Calculated properties

amorphous InGaZnO_x (In/Ga/Zn molar ratio 1/4/1), Ga atom (neighbours O at 1.81, 1.86, 1.86 and 1.88 Å; nearest metal Ga at 3.00 Å; 4.4 Å from the defect) at an O vacancy (charge +1; the missing O was bonded to 2 Ga and 1 Zn; nearest metals Ga at 1.7 Å, Ga at 2.5 Å, Zn at 2.6 Å, Ga at 2.9 Å and Ga at 3.5 Å) by HSE06 on r2SCAN geometries (remark: a learned potential made the glass; it may ionize in a larger cell; this form is never the stable one in HSE06) -> atomic s spin population ρs in the PAW sphere 0.009 electrons, atomic p spin population (PAW sphere) 0.007 electrons, d-orbital spin population in the atom's PAW sphere 0.001 electrons
amorphous InGaZnO_x (In/Ga/Zn molar ratio 10/1/1), In atom (neighbours O at 2.08, 2.15, 2.22, 2.24 and 2.62 Å; nearest metal In at 3.13 Å; 3.65 Å from the defect) with the most spin in its sphere at an O vacancy (charge +1; the missing O was bonded to 3 In; nearest metals In at 2.2 Å, In at 2.3 Å, In at 2.8 Å, Zn at 3.6 Å and In at 3.7 Å) by r2SCAN meta-GGA (remark: a learned potential made the glass; it may ionize in a larger cell; this form is never the stable one in HSE06) -> atomic s spin population ρs in the PAW sphere 0.092 electrons, atomic p spin population (PAW sphere) 0.051 electrons, d-orbital spin population in the atom's PAW sphere 0.004 electrons
amorphous Ga-Zn oxide (Ga:Zn = 1:5), Zn atom (neighbours O at 1.90, 1.94 and 2.01 Å; nearest metal Ga at 2.86 Å; 1.89 Å from the defect) at an O vacancy holding one H (charge 0; as H on metal; the missing O was bonded to 1 Ga and 2 Zn; nearest metals Ga at 1.6 Å, Zn at 1.9 Å, Zn at 1.9 Å, Zn at 2.9 Å and Ga at 3.2 Å) by r2SCAN meta-GGA (remark: a learned potential made the glass; it may ionize in a larger cell; this form is never the stable one in HSE06) -> atomic s spin population ρs in the PAW sphere 0.027 electrons, atomic p spin population (PAW sphere) 0.033 electrons, d-orbital spin population in the atom's PAW sphere 0.011 electrons
low-density a-InGaZnO4 (ρ = 5.53 g/cm³), In atom (neighbours O at 2.08, 2.11, 2.12, 2.12 and 2.15 Å; nearest metal Zn at 3.05 Å; 4.89 Å from the defect) at an O vacancy holding one H (charge 0; as H on metal; the missing O was bonded to 1 In, 1 Ga and 1 Zn; nearest metals Ga at 1.7 Å, Zn at 2.2 Å, In at 2.6 Å, Zn at 3.1 Å and Zn at 3.5 Å) by r2SCAN meta-GGA (remark: a learned potential made the glass; this form is never the stable one in HSE06) -> atomic s spin population ρs in the PAW sphere 0.001 electrons, atomic p spin population (PAW sphere) -0.001 electrons, d-orbital spin population in the atom's PAW sphere 0.001 electrons
Ga2O3 (amorphous), Ga atom (neighbours O at 1.84, 1.84, 1.92, 1.94 and 2.10 Å; nearest metal Ga at 2.91 Å; 4.92 Å from the defect) at an O vacancy holding one H (charge 0; as H on metal; the missing O was bonded to 3 Ga; nearest metals Ga at 1.9 Å, Ga at 2.1 Å, Ga at 2.3 Å, Ga at 3.1 Å and Ga at 3.1 Å) by LAK on r2SCAN geometries (remark: a learned potential made the glass; this form is never the stable one in HSE06) -> atomic s spin population ρs in the PAW sphere 0.008 electrons, atomic p spin population (PAW sphere) 0.007 electrons, d-orbital spin population in the atom's PAW sphere 0.002 electrons
amorphous oxide of Ga and Zn in the atomic ratio 1:2, O atom (neighbours Ga at 1.83 Å (which has 4 O), Zn at 1.93 Å (3 O), Zn at 2.05 Å (4 O); 3.37 Å from the defect) at an O vacancy with one H 2.9 Å away (charge 0; as H on metal; the missing O was bonded to 1 Ga and 3 Zn; the metals nearest to the vacant site are Zn at 1.7 Å, Zn at 1.9 Å, Ga at 3.4 Å, Zn at 3.4 Å and Ga at 3.6 Å) by LAK on r2SCAN geometries (remark: a learned potential made the glass; this form is never the stable one in HSE06) -> atomic s spin population ρs in the PAW sphere 0.004 electrons, atomic p spin population (PAW sphere) 0.032 electrons
amorphous InGaZnO_x (In/Ga/Zn molar ratio 5/1/6), In atom (neighbours O at 2.04, 2.05, 2.06 and 2.07 Å; nearest metal Zn at 3.10 Å; 4.34 Å from the defect) at an O vacancy with one H 2.7 Å away (charge 0; as H on metal; the missing O was bonded to 1 In and 3 Zn; the metals nearest to the vacant site are Zn at 1.9 Å, Zn at 2.0 Å, In at 2.2 Å, Zn at 2.2 Å and Zn at 3.1 Å) by r2SCAN meta-GGA (remark: a learned potential made the glass; it may ionize in a larger cell; this form is never the stable one in HSE06) -> atomic s spin population ρs in the PAW sphere 0.009 electrons, atomic p spin population (PAW sphere) 0.003 electrons, d-orbital spin population in the atom's PAW sphere 0.000 electrons
amorphous oxide of Ga and Zn in the atomic ratio 2:1, Ga atom (neighbours O at 1.81, 1.87 and 1.91 Å; nearest metal Zn at 3.00 Å; 1.74 Å from the defect) with the most spin in its sphere at an O vacancy (charge +1; the missing O was bonded to 2 Ga and 1 Zn; nearest metals Ga at 1.7 Å, Ga at 1.8 Å, Zn at 2.1 Å, Zn at 3.1 Å and Ga at 3.3 Å) by LAK on r2SCAN geometries (remark: a learned potential made the glass; this form is never the stable one in HSE06) -> atomic s spin population ρs in the PAW sphere 0.086 electrons, atomic p spin population (PAW sphere) 0.085 electrons, d-orbital spin population in the atom's PAW sphere 0.009 electrons
amorphous InGaZnO_x (In/Ga/Zn molar ratio 1/2/1), In atom (neighbours O at 2.16, 2.20, 2.22, 2.23 and 2.26 Å; H at 2.34 Å; nearest metal Zn at 3.14 Å; 1.89 Å from the defect) at an O vacancy holding one H (charge 0; as H on metal; the missing O was bonded to 1 In, 2 Ga and 1 Zn; nearest metals Ga at 1.8 Å, In at 1.9 Å, Zn at 2.6 Å, Ga at 2.6 Å and In at 3.6 Å) by HSE06 on r2SCAN geometries (remark: a learned potential made the glass; this form is never the stable one in HSE06) -> atomic s spin population ρs in the PAW sphere 0.042 electrons, atomic p spin population (PAW sphere) 0.036 electrons, d-orbital spin population in the atom's PAW sphere 0.012 electrons
amorphous In-Ga-Zn oxide (In:Ga:Zn = 5:1:3), In atom (neighbours O at 2.11, 2.12, 2.13, 2.14 and 2.21 Å; nearest metal In at 3.09 Å; 5.58 Å from the defect) at an O vacancy holding one H (charge 0; as H on metal; the missing O was bonded to 1 Ga and 2 Zn; nearest metals Zn at 1.6 Å, Zn at 2.0 Å, Ga at 2.3 Å, In at 3.1 Å and Ga at 3.4 Å) by r2SCAN meta-GGA (remark: a learned potential made the glass; it may ionize in a larger cell; this form is never the stable one in HSE06) -> atomic s spin population ρs in the PAW sphere 0.011 electrons, atomic p spin population (PAW sphere) 0.014 electrons, d-orbital spin population in the atom's PAW sphere 0.010 electrons
amorphous InGaZnO_x (In/Ga/Zn molar ratio 2/1/3), O atom (neighbours Zn at 1.96 Å (which has 3 O), Zn at 2.01 Å (4 O), In at 2.21 Å (5 O), In at 2.23 Å (5 O); 3.14 Å from the defect) at an O vacancy with one H 3.5 Å away (charge 0; as H on metal; the missing O was bonded to 1 Ga and 3 Zn; the metals nearest to the vacant site are Zn at 1.6 Å, Zn at 2.0 Å, Zn at 2.0 Å, Zn at 2.2 Å and Zn at 3.2 Å) by HSE06 on r2SCAN geometries (remark: a learned potential made the glass; this form is never the stable one in HSE06) -> atomic s spin population ρs in the PAW sphere 0.006 electrons, atomic p spin population (PAW sphere) 0.046 electrons
amorphous oxide of In and Ga in the atomic ratio 1:2, In atom (neighbours O at 2.16, 2.17, 2.22, 2.22, 2.26 and 2.28 Å; nearest metal Ga at 3.10 Å; 5.88 Å from the defect) at an O vacancy holding one H (charge 0; as H on metal; the missing O was bonded to 4 In; nearest metals In at 2.0 Å, In at 2.3 Å, In at 2.4 Å, Ga at 3.4 Å and Ga at 3.6 Å) by HSE06 on r2SCAN geometries (remark: a learned potential made the glass; it may ionize in a larger cell; this form is never the stable one in HSE06) -> atomic s spin population ρs in the PAW sphere 0.008 electrons, atomic p spin population (PAW sphere) 0.001 electrons, d-orbital spin population in the atom's PAW sphere 0.000 electrons
amorphous InGaZnO_x (In/Ga/Zn molar ratio 2/3/1), Zn atom (neighbours O at 1.92, 1.99, 2.05 and 2.45 Å; H at 1.72 Å; nearest metal Ga at 2.99 Å; 1.72 Å from the defect) at an O vacancy holding one H (charge 0; as H on metal; the missing O was bonded to 2 In, 1 Ga and 1 Zn; nearest metals In at 2.0 Å, Zn at 2.2 Å, Ga at 2.4 Å, In at 2.9 Å and Ga at 3.5 Å) by LAK on r2SCAN geometries (remark: a learned potential made the glass; it may ionize in a larger cell; this form is never the stable one in HSE06) -> atomic s spin population ρs in the PAW sphere 0.003 electrons, atomic p spin population (PAW sphere) 0.005 electrons, d-orbital spin population in the atom's PAW sphere 0.006 electrons
amorphous oxide of Ga and Zn in the atomic ratio 1:1, O atom (neighbours Ga at 1.86 Å (which has 4 O), Ga at 1.86 Å (3 O), Zn at 2.01 Å (4 O); 2.89 Å from the defect) at an O vacancy holding one H (charge 0; as H on metal; the missing O was bonded to 2 Ga and 1 Zn; nearest metals Ga at 1.8 Å, Ga at 1.8 Å, Ga at 3.5 Å, Zn at 3.6 Å and Zn at 3.6 Å) by HSE06 on r2SCAN geometries (remark: a learned potential made the glass; this form is never the stable one in HSE06) -> atomic s spin population ρs in the PAW sphere 0.010 electrons, atomic p spin population (PAW sphere) 0.063 electrons
amorphous InGaZnO_x (In/Ga/Zn molar ratio 3/2/1), In atom (neighbours O at 2.07, 2.08, 2.15 and 2.26 Å; nearest metal Ga at 2.93 Å; 2.93 Å from the defect) at an O vacancy holding one H (charge 0; as H on metal; the missing O was bonded to 4 In; nearest metals In at 2.1 Å, In at 2.1 Å, In at 2.1 Å, In at 2.6 Å and In at 2.9 Å) by LAK on r2SCAN geometries (remark: a learned potential made the glass; it may ionize in a larger cell; this form is never the stable one in HSE06) -> atomic s spin population ρs in the PAW sphere 0.065 electrons, atomic p spin population (PAW sphere) 0.078 electrons, d-orbital spin population in the atom's PAW sphere 0.011 electrons
amorphous oxide of Ga and Zn in the atomic ratio 5:1, H atom (neighbours Ga at 1.68 Å (which has 4 O), Zn at 1.76 Å (4 O); nearest O at 2.43 and 2.51 Å) at an O vacancy with one H 2.3 Å away (charge 0; as H on metal; the missing O was bonded to 3 Ga; the metals nearest to the vacant site are Ga at 1.8 Å, Ga at 2.0 Å, Ga at 2.2 Å, Ga at 3.1 Å and Zn at 3.4 Å) by LAK on r2SCAN geometries (remark: a learned potential made the glass; this form is never the stable one in HSE06) -> atomic s spin population ρs in the PAW sphere 0.013 electrons
amorphous InGaZnO_x (In/Ga/Zn molar ratio 1/3/2), H atom (neighbours In at 1.80 Å (which has 4 O), Zn at 2.13 Å (4 O); nearest O at 2.49 and 2.62 Å) at an O vacancy with one H 2.4 Å away (charge 0; as H on metal; the missing O was bonded to 2 In, 1 Ga and 1 Zn; the metals nearest to the vacant site are In at 2.0 Å, In at 2.1 Å, Ga at 2.2 Å, Zn at 2.5 Å and Zn at 3.6 Å) by r2SCAN meta-GGA (remark: a learned potential made the glass; this form is never the stable one in HSE06) -> atomic s spin population ρs in the PAW sphere 0.008 electrons
amorphous In-Ga-Zn oxide (In:Ga:Zn = 1:1:2), H atom (neighbours Ga at 1.79 Å (which has 3 O), In at 1.92 Å (4 O); nearest O at 2.75 and 2.82 Å) at an O vacancy holding one H (charge 0; as H on metal; the missing O was bonded to 1 In, 1 Ga and 1 Zn; nearest metals In at 2.0 Å, Zn at 2.2 Å, Ga at 2.4 Å, Zn at 3.1 Å and Zn at 3.2 Å) by HSE06 on r2SCAN geometries (remark: a learned potential made the glass; it may ionize in a larger cell; this form is never the stable one in HSE06) -> atomic s spin population ρs in the PAW sphere 0.002 electrons